Formula  Space group  System  Theory  Remark  Result
Sr2BiTaO6  P4/mmm  -  r2SCAN  -  DOS near E_F (about ±0.2 eV) 0.087 states/eV per atom
RuIr3GeSi3  #146  -  PBEsol  -  DOS near E_F (about ±0.2 eV) 0.548 states/eV per atom
vanadium nitride  #186  -  PBEsol  -  DOS near E_F (about ±0.2 eV) 0.465 states/eV per atom; ΔE relative to the B1 phase 227.7 meV per atom
Fe2PdMn  #156  (0001) in-plane biaxial strain of +2%  PBEsol  not the ground state; doubtful  DOS near E_F (about ±0.2 eV) 1.145 states/eV per atom; average Fermi velocity 2.615 10⁵ m/s; spin polarization P close to the Fermi level -12.40 %; largest single-site spin moment (m_max) 2.358 μB; E_strain 11.70 meV per atom; half-trace of the in-plane stress tensor (compression negative) 7.795 GPa
PtPb4  #125  (100) in-plane biaxial strain of -0.75%  PBEsol  -  DOS near E_F (about ±0.2 eV) 0.493 states/eV per atom; E_strain 0.685 meV per atom; half-trace of the in-plane stress tensor (compression negative) -0.530 GPa
Al2InAs  P63/mmc  at 2 GPa  PBE  -  DOS near E_F (about ±0.2 eV) 0.428 states/eV per atom
Ti4V2CN  #164  -  r2SCAN  -  DOS near E_F (about ±0.2 eV) 1.023 states/eV per atom
TlInSSe  #123  pressure: 2 GPa  PBEsol  -  DOS near E_F (about ±0.2 eV) 0.456 states/eV per atom; average Fermi velocity 7.823 10⁵ m/s